Crystal & Space group & Case & Theory & Remark & Result \\
\hline
anatase titanium dioxide & - & point defect V_Ti, M_tot = 2 μ_B at q = 0, M_tot = 1 μ_B at q = -1, metastable state at q = 0 & HSE06 & one charge is never the lowest (negative U); one vibration describes it poorly; the host also self-traps holes; from an extrapolated curve; such barriers missed their lab check, and real ones can be far lower & hole capture barrier E_b (classical, CCD, initial charge state q = -1) 0.02 eV; Marcus barrier height for hole trapping at the defect with charge -1 0.04 eV \\
4H-silicon carbide & - & complex of a vanadium atom occupying a Si lattice site and a C vacancy, at the hexagonal C site and the quasi-cubic Si site, total magnetic moment 0 μB (charge -1) and 1 μB (charge -2), metastable state of charge -1 & r2SCAN & may be a broken-symmetry spin state; such barriers missed their lab check, and real ones can be far lower & ΔE_b for electron capture, q = -1 (classical, from potential energy curves along the configuration coordinate) 0.07 eV; Marcus-theory energy barrier to electron capture, initial charge -1 0.07 eV; Marcus barrier height for hole trapping at the defect with charge -2 1.72 eV \\
beta-gallium oxide & - & point defect Be_Ga, on Ga bonded to 4 O at 1.84 Å on average, magnetization 1 μB per cell at charge 0 and 0 μB per cell at charge -1 & HISS & the host also self-traps holes; from an extrapolated curve; such barriers missed their lab check, and real ones can be far lower & hole capture barrier E_b (classical, CCD, initial charge state q = -1) 0.01 eV \\
monoclinic HfO2 & P21/c & interstitial H next to interstitial O, net spin 0 μB at charge +1 and 1 μB at charge 0, in a metastable form at charge 0 & HISS & a lower electronic state was found; one charge is never the lowest (negative U); from an extrapolated curve; such barriers missed their lab check, and real ones can be far lower & ΔE_b for electron capture, q = +1 (classical, from potential energy curves along the configuration coordinate) 0.06 eV; Marcus-theory energy barrier to electron capture, initial charge +1 0.01 eV \\
ordered Hf₀.₅Zr₀.₅O₂ & Pc & point defect C_O, at an O site coordinated by 2 Hf and 2 Zr (mean distance 2.19 Å), magnetic moment 0 μB in charge state +4 and 1 μB in charge state +3, metastable configuration in charge state +4 & HISS & it has rearranged away from the named sites; from an extrapolated curve; such barriers missed their lab check, and real ones can be far lower & ΔE_b for electron capture, q = +4 (classical, from potential energy curves along the configuration coordinate) 0.77 eV \\